Calculated properties

r²SCAN gives KAgO (space group Cmme) an effective mass of electrons of 0.97 m0. r2SCAN+rVV10 predicts that SbSeI (space group Pnma) has an effective mass of electrons of 0.33 m0. r2SCAN+rVV10 gives Zn3InGaS5 (space group R3m) an effective mass of electrons of 0.83 m0. HSE06 with spin-orbit coupling where it matters predicts that LiBeSb (space group R3m) has an effective mass of electrons of 0.39 m0. r²SCAN gives LiInO2 (space group I41/amd) an effective mass of electrons of 0.31 m0. r²SCAN predicts that MoSeS (space group P63mc) has an effective mass of electrons of 0.53 m0. r²SCAN gives CuGa3As2Se2 (space group P-4m2) an effective mass of electrons of 0.06 m0. r²SCAN predicts that ilmenite-type ZnGeO3 (space group R-3) has an effective mass of electrons of 0.27 m0. r²SCAN predicts that SrSnS2 (space group Pm) has an effective mass of electrons of 0.23 m0. r²SCAN gives KFeSe2 (space group C2/m) an effective mass of electrons of 5.51 m0. r²SCAN predicts that Ba2SrTeO6 (space group R-3) has an effective mass of electrons of 0.49 m0. r²SCAN gives RbSbO2 (space group C2/c) an effective mass of electrons of 0.94 m0. r²SCAN gives CsSbO2 (space group C2/c) an effective mass of electrons of 0.97 m0. r2SCAN+U predicts that 3R-AgFeO2 has an effective mass of electrons of 0.82 m0. r²SCAN predicts that SrSnO3 (space group Imma) has an effective mass of electrons of 0.34 m0. r2SCAN+rVV10 gives Bi2O2(TeO3) (space group Aem2) an effective mass of electrons of 0.84 m0. r²SCAN gives ordered Ba0.5Ca0.5S (space group R-3m) an effective mass of electrons of 0.45 m0. r2SCAN+rVV10 gives Tl2PdI4 (space group P4/mmm) an effective mass of electrons of 0.53 m0. r2SCAN+rVV10 gives NbSe2Cl2 (space group C2/m) an effective mass of electrons of 0.64 m0. r2SCAN+rVV10 gives Sr2ZnN2 (space group I4/mmm) an effective mass of electrons of 0.44 m0. r²SCAN gives Li5AgAs2 (space group Pmmn) an effective mass of electrons of 0.27 m0. r²SCAN predicts that Sr2YPaO6 (space group Fm-3m) (remark: or more) has an effective mass of electrons of 50.00 m0. r2SCAN+rVV10 predicts that ZnZrNI3 (space group Pmmn) has an effective mass of electrons of 0.45 m0. r²SCAN gives YInSb2O8 (space group P-31m) an effective mass of electrons of 0.40 m0.